First-principles data

BiSbTe$_{3}$, atomically thin sheet, +2.4% biaxial strain in its plane
functional: PBEsol+D3
IP: 5.23 eV

ordered In$_{0.5}$Ga$_{0.5}$Se, atomically thin sheet, +0.75% biaxial strain in its plane
functional: HSE06+D3(BJ)
remark: doubtful
IP: 6.34 eV